Simulation summary

When the etch step (*O)2SiF2 + HF(g) + HF(g) → (*O)SiF3 + *OH + HF(g) (HF breaking the Si-O back bond, with a second HF as the proton's relay; once the site has reacted with 1 HF) on α-cristobalite SiO2 (101) slab, NH2 coverage 4.9 nm⁻² (simulation box with 1.63 nm² in-plane area) is calculated with HSE06-D3(BJ)//r²SCAN+rVV10 with a CCSD(T) cluster correction (remark: not checked against measurements; a better way to the gas may need less; the surface is metastable, as it has a lower form), the E_des of the gaseous product is 0.40 eV.